According to PBEsol, Li substituting for Nb in A15 Nb3Ge (Pm-3n) (1 in 24) has a substitution energy of 0.66 eV.

According to PBEsol, the (11-20) surface of GaV2C (R3m, no. 160) (8.7 Å slab) has a calculated band gap of 0.00 eV.

Experiment gives bulk LaTiO3 (phase not stated) a band gap of 0.2 eV (Mott insulating phase, approximate). According to HSE06, the (100) surface of lanthanum titanium trioxide (C2/m, no. 12) (13.1 Å slab) (remark: doubtful) has a calculated band gap of 0.33 eV.

According to mBEEF, the (110) surface of PdPt3W2 (Pmm2, no. 25) (4.5 Å slab) (remark: doubtful: it includes the strain energy of another functional's geometry) has a surface energy of 2.00 J/m2.

According to LDA, a Sn_P center in Sc6P2As3Sb (C2/m, no. 12) (1 of 6 replaced) has a density of states within about 0.4 eV of the Fermi level of 0.242 states/eV per atom.

According to LDA, a Sc_Ta center in 2H-tantalum diselenide (P6_3/mmc, no. 194) (1 of 8 replaced) (remark: doubtful: it includes the strain energy of another functional's geometry) has a substitution energy of -0.69 eV.

At the r²SCAN level, the (100) surface of Cs2MgCl4 (I4/mmm) (12.6 Å film) shows an electron affinity of 1.13 eV.

According to HSE06, the (001) surface of SrPd5Bi2 (Immm) (17.2 Å film) has a density of states within about 0.2 eV of the Fermi level of 0.398 states/eV per atom.